Simulation summary

| Crystal | System | Method | r$_{min}$(Cu–Si) measured from the solute [Å] | Q$_{Bader}$(Cu solute) [e] | Voronoi volume of the Cu solute [Å³] |
|---|---|---|---|---|---|
| Cu_Ni at the Σ11 (113)[1$\bar{1}$0] symmetric tilt grain boundary in CaF2-type NiSi$_{2}$ | most stable solute configuration, Γ = 1/0.72 atoms/nm² | r²SCAN | 2.30 | -0.56 | 12.8 |